DFT results

Crystal, System, Theory, Remark, Transition level above valence band of orthorhombic Hf0.5Zr0.5O2 (+1/0) [eV]
near-interface H interstitial in the o-Hf0.5Zr0.5O2(100)/a-SiO2 stack, "4.1 Å into the orthorhombic Hf0.5Zr0.5O2 from interface 2, bonded to 1 O at charge +1, bonded to 1 Hf + 2 Zr at charge -1", r²SCAN, "one site in one model; one charge is only metastable; the H stays a proton, with its electrons on the stack's own atoms; its depth differs with its charge; the same calculation in HSE06 missed its lab check", 4.97